Crystal; System; Method; Remark; Result
free-standing (111) slab of polar orthorhombic (Pca21) Hf0.5Zr0.5O2 with 5 cation layers; c as the polar axis, Hf layers alternating with Zr layers, each surface carrying 1 adsorbed HF per 45 Å²; one-shot HSE06 on r²SCAN+rVV10 orbitals and geometries; "not checked against measurements; sensitive to the arrangement of H; the k-mesh can miss a band edge"; "ionization energy (IE) of the surface toward which the polarization points 6.97 eV; E_vac − E_VBM at the negative polar surface 8.47 eV; Eea (positively polarised face) 2.50 eV; electron affinity of the negative polar surface 4.00 eV; computed band gap (counting any surface states) 4.48 eV"
a free-standing (111) film of 5 cation layers cut from polar orthorhombic (Pca21) ZrO2; polar axis c, with 4 × (O added as a peroxide) on each face per 46 Å² cell; one-shot HSE06 on r²SCAN+rVV10 orbitals and geometries; "not checked against measurements; the k-mesh can miss a band edge"; "ionization energy (IE) of the surface toward which the polarization points 7.29 eV; E_vac − E_VBM at the negative polar surface 8.51 eV; Eea (positively polarised face) 3.58 eV; electron affinity of the negative polar surface 4.80 eV; computed band gap (counting any surface states) 3.70 eV"
cubic-derived (Fm-3m) HfO2 (111) film with 3 layers of metal ions and vacuum on both sides; pristine surface, fixed symmetry; one-shot HSE06 on r²SCAN+rVV10 orbitals and geometries; "this method missed its lab check; keeps its phase only while its symmetry is held; the k-mesh can miss a band edge"; IE from the bulk valence band edge (two-face mean) 7.84 eV